Computed values

MgPt₂ in Pnma, orthorhombic / r2SCAN meta-GGA / avg. Bader charge (Mg) 1.64 e / avg. Bader charge (Pt) -0.82 e
KAgHfS₃ in P2₁/m, monoclinic / r2SCAN meta-GGA / n(K 3p) per atom summed over filled states 6.0 / normalized first moment of the occupied K 3p projected density of states about the VBM -13.87 eV / n(Ag 4d) per atom summed over filled states 9.7 / normalized first moment of the occupied Ag 4d projected density of states about the VBM -4.11 eV / n(Hf 5d) per atom summed over filled states 2.6 / n(S 3p) per atom summed over filled states 4.8
MgHf₄S₈ in C2/m, monoclinic / r2SCAN meta-GGA / avg. Bader charge (Mg) 1.71 e / avg. Bader charge (Hf) 2.11 e / avg. Bader charge (S) -1.27 e
Ba₃Pd₄Cu₄ in I4̄3m, cubic / r2SCAN meta-GGA / bare plasma frequency ω_pl 1.36 eV / rms band velocity at the Fermi level 3.48 ×10⁵ m/s / product of electrical resistivity ρ and carrier mean free path λ 104 ×10⁻¹⁶ Ω m²